Simulation summary

compound  space group  theory  remark  formation enthalpy [eV per atom]
SbAl$_2$B$_2$As$_5$  R3m  LDA  doubtful: it includes the strain energy of another functional's geometry  0.15
RuCu5  Cmmm  r2SCAN+rVV10  -  0.20